Formula  Symmetry  System  Theory  Remark  Result
inward hopping of Cl at the Si termination of IrSi(011)  -  a, b, c labelled so that b < a < c, 1.3 Cl atoms per square nanometre, from the lowest-energy site no deeper than 2.15 Å to the lowest-energy site between 2.15 and 4.3 Å deep  r²SCAN+rVV10 on rescaled rev-vdW-DF2 geometries  not checked against measurements; a host atom moved far off its site; metastable, as a structure with a displaced host atom lies over 1 eV lower; a whole plane shifted sideways, so it may depend on the slab's size; a lower minimum on the outer side makes the barrier from there higher; the saddle leads to a state with a displaced host atom; not the effective barrier, as the route passes a lower minimum that would trap the atom  energy of the saddle point relative to the starting site, without zero-point energy 0.74 eV
breakup of surface-bound NH<sub>3</sub> into an adsorbed NH<sub>2</sub> fragment and one hydrogen adatom on the scandium/silicon-terminated (010) face of ScSi (c the shortest axis, b the longest)  -  -  r²SCAN+rVV10//rev-vdW-DF2  not checked against measurements  reaction energy at infinite separation of the adsorbed species -0.79 eV
Ge(111), with one H on each top Ge atom, after replacing 4.8 H per nm² by Br  -  reaction H(surface) + 1/2 Br2(g) → Br(surface) + 1/2 H2(g), 1.25 nm² cell  rev-vdW-DF2//r²SCAN+rVV10  r2SCAN+rVV10 missed its lab check on metals  integral reaction energy at this coverage, averaged from zero coverage -1.32 eV
bare β-Ga<sub>2</sub>O<sub>3</sub>(010)  -  ordered monolayer of the alcohol C12H26O (R-OH → RO* + H*, R = dodecyl, H* on a surface anion), 1.46 molecules/nm², 1 per cell  r²SCAN+rVV10 on rev-vdW-DF2 geometries  not checked against measurements; the uncoated surface has a lower, rebuilt form; includes a rearrangement of the surface  grafting energy per molecule from the vapour onto the ungrafted surface (favourable when negative) -3.54 eV
epitaxial Al<sub>0.25</sub>Ga<sub>0.75</sub>N on GaN(0001) with no misfit strain relaxation  -  Ga atom (bonded to 3 N at 1.87 Å; 2.4 Å from the defect's centre; 6.0 Å into the Al0.25Ga0.75N from the interface at the N face (000-1) of GaN) at an N vacancy (charge +3; 6.1 Å into the Al0.25Ga0.75N from the interface at the Ga face (0001) of GaN) in a stack  hybrid DFT (HSE06)  one small model of the interface; the alloy is an ordered stand-in  ground-state IAO charge of Ga 0.89 e
monoclinic zirconia  -  complex of a vacancy on the oxygen sublattice and a titanium substitutional on zirconium, charge +1, spin 1/2, on the O site with 3 Zr at a mean 2.09 Å, about C1 symmetry, nucleus: Zr with 6 O at 2.00 to 2.25 Å, 3.59 Å from the atom with the most spin  r²SCAN on HSE06 geometries  not checked against measurements  C<sub>Q</sub>(⁹¹Zr) -49.9 MHz
a-HfSiO<sub>4</sub>  -  reaction Hf-O + H2S → Hf-SH + H-O of one molecule with one Hf-O bond, in the pristine host without the molecule, for one 2.06 Å bond chosen as representative, with 6 O around the target Hf and 3 Hf around the leaving O, at 111° and 115° to the bond  r²SCAN+rVV10  a learned potential made the glass  net charge on the attacked Hf by Bader partitioning 2.65 e; Bader charge on the leaving O atom -1.28 e
cassiterite (tin dioxide)  -  complex of a tantalum substitutional on tin and a gallium substitutional on tin, Q = +1, S = 1/2, point group ~Cs  r²SCAN on HSE06 geometries  -  summed spin population Σρ(Ga) -0.01 electrons; summed spin population Σρ(O) 1.03 electrons; summed spin population Σρ(Sn) -0.02 electrons; summed spin population Σρ(Ta) 0.00 electrons
amorphous indium gallium zinc oxide with an atomic ratio of In:Ga:Zn = 5:1:6  -  O atom (bonded to 1 In, 1 Ga and 2 Zn; 3.53 Å from the defect) at an O vacancy (charge +2; the missing O was bonded to 2 In and 2 Zn; nearest metals Zn at 2.2 Å, In at 2.2 Å, Zn at 2.6 Å, In at 2.6 Å and Ga at 3.3 Å)  LAK on r²SCAN geometries  such values missed their lab check; a learned potential made the glass  ¹⁷O quadrupolar coupling constant C_Q -2.02 MHz
interstitial hydrogen in amorphous indium gallium zinc oxide (In:Ga:Zn = 2:1:1)  -  171-atom model no. 4  DD-PBE0 + transition-state theory with r²SCAN prefactors  a learned potential made the glass; the activation energy is too high, to judge by measurements  lg(D / cm² s⁻¹) at 100 °C for q = +1 -16.7
silicon  -  complex of the lithium interstitial and a substitutional gold impurity, charge -1, spin 1/2, about C1 symmetry, nucleus: Si with 4 Si at 2.35 to 2.37 Å, 5.88 Å from the atom with the most spin  r²SCAN on HSE06 geometries  the isotropic part lacks core polarization  isotropic part of the ²⁹Si hyperfine tensor -23.9 MHz; ²⁹Si anisotropic hyperfine parameter b (with A∥ = a + 2b) -3.55 MHz
near-interface V_Si at SiO<sub>2</sub>/relaxed Si<sub>0.75</sub>Ge<sub>0.25</sub>(001)  -  1.2 Å into the Si0.75Ge0.25 from interface 1, at a site bonded to 1 Ge + 1 O + 2 Si  hybrid DFT (HSE06)  one site in one model; includes a wider rearrangement of the stack; the carrier is trapped on other atoms nearby; its rebonding leaves an atom further out short of a bond; this method missed its lab check  +1/0 CTL relative to the Si<sub>0.75</sub>Ge<sub>0.25</sub> VBM 0.00 eV; (+1/0) charge transition level below the CBM of Si<sub>0.75</sub>Ge<sub>0.25</sub> 1.00 eV; ε(+1/0) − E<sub>VBM</sub>, a-SiO<sub>2</sub> 4.16 eV; E<sub>C</sub> − E<sub>t</sub> (+1/0, a-SiO<sub>2</sub>) 3.31 eV
the second transition state in the aqueous cleavage of the Si-N bond of Si(NH2)3-NH2 (a cluster model of silicon nitride) by water  -  4 further explicit waters, in pure water, associative path; at this point: Si-N breaks  B3LYP-D4/C-PCM  -  silicon–nitrogen separation along the bond to the leaving group 2.528 angstrom; imaginary frequency magnitude 133 cm^-1
a-GaZnO (Ga:Zn = 5:1)  -  O atom (bonded to 1 Ga and 2 Zn; 3.44 Å from the defect) at interstitial H (charge -1; as H on metal; nearest metals Ga at 1.7 Å, Ga at 1.8 Å, Ga at 2.8 Å, Ga at 3.0 Å and Ga at 3.6 Å)  LAK on r²SCAN geometries  such values missed their lab check; a learned potential made the glass; usually not the lowest form at this charge; includes a lasting rearrangement of the glass  ¹⁷O quadrupolar coupling constant C_Q 4.35 MHz
wet chemical oxidation of the Si-Ge bond in SiGe (cluster model Si(GeH<sub>3</sub>)(OH)<sub>2</sub>-GeH<sub>3</sub>) by HO<sub>2</sub>⁻ in water  -  microsolvated by 6 additional H2O, c(etchant) = 1 mol/L, oxidation in multiple steps  ωB97M-V/SMD//B3LYP-D4  this method missed its lab check; ωB97M-V's barriers for Ge and SiGe are far above those from measured etch rates  gas-phase ΔE<sub>el</sub> part of the activation Gibbs energy at 25 °C 16.3 kJ/mol; implicit solvation term in ΔG‡ (25 °C) 22.5 kJ/mol; zero-point correction to the Gibbs free energy barrier at 25 °C -1.4 kJ/mol; thermal enthalpy contribution to the Gibbs free energy of activation at 25 °C -1.4 kJ/mol; −TΔS contribution to ΔG‡ at 25 °C 2.6 kJ/mol
wurtzite AlN  P63mc  Ti on Al's site, charge -1, spin 1, about C3v symmetry, nucleus: Al with 4 N at 1.84 to 1.92 Å, 3.22 Å from the atom with the most spin, mean of 3 alike  r²SCAN on HSE06 geometries  -  ²⁷Al nuclear quadrupole coupling constant (NQCC) -5.12 MHz; ∫(ρ↑ − ρ↓) dV over the atom's Voronoi cell 0.012 electrons
CdMg<sub>3</sub>Te<sub>4</sub>  P-43m, No. 215  phosphorus interstitial, atomically ordered alloy  r²SCAN+rVV10 with HSE06 band edges  a lower state may be missing; the guest may have taken a host atom's site; spin-orbit coupling matters here, and is left out; a charge may not be stable; an unsure finite-size correction; the host's gap may be too narrow  (+3/+1) thermodynamic transition level above the valence band edge 0.26 eV; (+3/+1) thermodynamic transition level below the conduction band edge 2.49 eV
chlorine-treated α-Al<sub>2</sub>O<sub>3</sub>(0001) carrying 5.1 terminal Cl/nm² and 5.1 bridging OH/nm²  -  reaction O-H* + Hf(NEtMe)4 → O-Hf(NEtMe)3* + HNEtMe (first ligand exchange), A = 1.37 nm² per surface cell  rev-vdW-DF2//r²SCAN+rVV10  not checked against measurements; other bonds change too  reaction energy with both reactants and products at infinite separation 0.16 eV; reaction energy from separated reactants to adsorbed products, before desorption -0.37 eV; desorption energy of the volatile product 0.53 eV
MgSe<sub>8</sub>Zn<sub>7</sub>  F-43m, No. 216  silver substitutional on zinc, chemically ordered alloy, 4b site, 4 Se neighbors, mean bond length 2.47 Å  DD-RSH-CAM  a further charge may be stable; this method missed its lab check  most positive stable charge state 0.00 e; lowest charge state that is stable -1 e
O_i in a-Ga-Zn-O (Ga:Zn = 1:2)  -  -  HSE06 (relaxed in HSE06)  a learned potential made the glass; not checked against measurements, and a related check on crystals missed  σ of ε(0/-2) over sites 0.19 eV; σ of ε(0/-1) over sites 0.37 eV; σ of ε(-1/-2) over sites 0.20 eV; RMS deviation of E(0/-2) − E<sub>V</sub> from its site average 0.20 eV; RMS deviation of E(0/-1) − E<sub>V</sub> from its site average 0.38 eV; RMS deviation of E(-1/-2) − E<sub>V</sub> from its site average 0.20 eV
aqueous cleavage of the Si-H bond of Si(OH)-H on an edge of a ten-atom cage cut from silicon and capped with H, as on a (100) face (a cluster model of silicon) by HF2⁻ with NH4⁺  -  direct mechanism with no adduct intermediate, 3 additional explicit waters, preformed etchant complex at 1 mol/L  PBE0-D3(BJ)/SMD//B3LYP-D4  this method missed its lab check  ΔG‡ at 25 °C (maximum rise in G from the reactants or any prior minimum) 88.9 kJ/mol; log10 of the pseudo-first-order Eyring rate constant per bond in s⁻¹ at 25 °C and 1 mol/L preassociated etchant -2.8
amorphous indium gallium zinc oxide with an atomic ratio of In:Ga:Zn = 3:1:2  -  Ga atom (bonded to 4 O; 3.06 Å from the defect) at interstitial H (charge +1; as a hydroxyl; nearest metals Zn at 2.3 Å, Zn at 2.5 Å, Zn at 2.8 Å, Ga at 3.1 Å and Zn at 3.1 Å)  HSE06 on r²SCAN geometries  such values missed their lab check; a learned potential made the glass  gallium-71 quadrupolar coupling C_Q 18.1 MHz
amorphous Si<sub>3</sub>N<sub>4</sub> surface terminated with 4.3 NH<sub>2</sub> and 4.3 NH groups per nm²  -  band of the Si-N stretch of NH2 bonded to Hf and Si (one mode per cell) at the reacting site after the step N-H* + HfCl4 → N-HfCl3* + HCl, in-plane cell area of 1.2 nm²  DFT (PBEsol)  not checked against measurements; one small patch, and a learned potential made the glass; the product may have lower forms  integrated IR absorption intensity per cell, polarised along the surface normal 4.2 km/mol
AlGaSb<sub>2</sub>  P-4m2, No. 115  lead substitutional on aluminum, atomically ordered alloy  r²SCAN+rVV10  -  no. of unpaired electrons for defect charge +1 0.0; no. of unpaired electrons for defect charge 0 1; m<sub>loc</sub>(Pb), q = 0, PAW-sphere projection 0.07 Bohr magnetons
ligand-exchange pathway from GaH(CH<sub>3</sub>)<sub>2</sub> + AlH<sub>3</sub> to GaH<sub>2</sub>(CH<sub>3</sub>) + AlH<sub>2</sub>(CH<sub>3</sub>) in the gas phase  -  -  ωB97M-V//ωB97X-D3(BJ)  not checked against measurements  enthalpy of reaction at 298 K -12.5 kJ/mol; Δ<sub>r</sub>G(100 °C, 1 bar) -20.2 kJ/mol; Δ<sub>r</sub>G(200 °C, 1 bar) -22.3 kJ/mol; Δ<sub>r</sub>G(300 °C, 1 bar) -24.4 kJ/mol; Δ<sub>r</sub>G(400 °C, 1 bar) -26.6 kJ/mol
rutile titanium dioxide  -  nickel substitutional on titanium  DD-RSH-CAM  this charge state isn't settled  shortest Ni–O separation, defect charge +2 1.89 angstrom; Ni off-site displacement, q = +2 0.32 angstrom; shortest Ni–O separation, defect charge +1 1.90 angstrom; Ni off-site displacement, q = +1 0.30 angstrom
bare RuO<sub>2</sub>(110) surface  -  ordered monolayer of the carboxylic acid C19H38O2 (R-COOH → RCOO* + H*, R = octadecyl, H* on a surface anion), 3.4 molecules/nm², 2 per cell  BEEF-vdW on rev-vdW-DF2 geometries  not checked against measurements; r2SCAN+rVV10's magnetism here may be an artefact  work function of the bare surface 5.79 eV
a-GaZnO (Ga:Zn = 2:1)  -  O atom (bonded to 1 Ga and 2 Zn at 1.84 to 1.96 Å), undefected host, quenched structure no. 5  r²SCAN with semicore states  such values missed their lab check; a learned potential made the glass  ¹⁷O quadrupolar coupling constant C_Q 3.62 MHz
amorphous indium gallium zinc oxide with an atomic ratio of In:Ga:Zn = 1:2:1  -  Zn atom (neighbours O at 1.95, 1.99, 2.13 and 2.28 Å; H at 1.69 Å; nearest metal Ga at 2.79 Å; 1.69 Å from the defect) at interstitial H (charge -1; as H on metal; nearest metals Zn at 1.7 Å, Ga at 1.9 Å, Zn at 2.4 Å, Ga at 2.5 Å and In at 3.4 Å)  r²SCAN ΔSCF  not checked against measurements; a learned potential made the glass; usually not the lowest form at this charge; without the cell's charged background, about 0.2 eV higher per unit of positive charge  Zn 2p chemical shift in binding energy, referenced to the average of all Zn sites in the defect-free film -0.05 eV
wurtzite AlN carrying Ca on the cation sublattice at 2.08% site occupancy and O on the anion sublattice at 2.08% site occupancy  -  σ = 0, Al<sub>47</sub>CaN<sub>47</sub>O SQS (one configuration), homogeneous P reversal, wurtzite → h-BN-like → inverted wurtzite  r²SCAN+rVV10  this method missed its lab check; real films switch at far lower fields  intrinsic E<sub>c</sub> from the steepest slope of the path (forward) 30.5 MV/cm; backward-switching intrinsic E<sub>c</sub>, from the steepest gradient of the energy–polarization path 30.5 MV/cm
normal-density amorphous SiO<sub>2</sub> generated by bond switching  -  reaction Si-O + HCl → Si-Cl + H-O of one molecule with one Si-O bond, one scissile bond of 1.64 Å selected for a low-lying transition state, with 4 O around the target Si and 2 Si around the leaving O, whose other bond is at 113° to it  r²SCAN on r²SCAN+rVV10 geometries  not checked against measurements; the glass is a bond-switching model  relative energy ΔE of the reactant complex (free gas + empty glass = 0) -0.06 eV
amorphous indium gallium zinc oxide with an atomic ratio of In:Ga:Zn = 3:2:1  -  O atom (bonded to 2 In, 1 Ga and 1 Zn; to 1 In, 1 Ga and 2 Zn without the defect; 3.52 Å from the defect) at interstitial H (charge -1; as a hydroxyl; nearest metals Ga at 2.4 Å, In at 2.8 Å, Zn at 2.9 Å, Zn at 3.0 Å and Ga at 3.6 Å)  HSE06 on r²SCAN geometries  such values missed their lab check; a learned potential made the glass; it may ionize in a larger cell; metals trap two of the electrons, and in HSE06 such forms are almost never as stable as charge +1; includes a lasting rearrangement of the glass  ¹⁷O quadrupolar coupling constant C_Q 1.15 MHz